Compound & Space group & Case & Functional & Shortest Si–O separation, defect charge 0 [Å] & Δr(Si) from the lattice site, q = 0 [Å] & Shortest Si–Al separation, defect charge -2 [Å] & Δr(Si) from the lattice site, q = -2 [Å] \\
\hline
rhombohedral LaAlO3 & R-3c & silicon dopant on an oxygen site & DD-RSH-CAM & 1.83 & 0.23 & 2.19 & 0.02 \\